{"compound": "amorphous InGaZnO4", "system": "O atom (neighbours Ga at 1.82 Å (which has 4 O), Ga at 1.86 Å (4 O), In at 2.23 Å (6 O); 2.54 Å from the defect) at an O vacancy holding one H (charge +1; as H on metal; the missing O was bonded to 1 In, 1 Ga and 2 Zn; nearest metals Ga at 2.0 Å, Zn at 2.2 Å, Zn at 2.4 Å, In at 3.0 Å and Ga at 3.1 Å)", "method": "LAK on r2SCAN geometries", "remark": "such values missed their lab check; a learned potential made the glass", "¹⁷O QCC (C_Q) [MHz]": 4.91, "electric-field-gradient (EFG) asymmetry η": 0.56}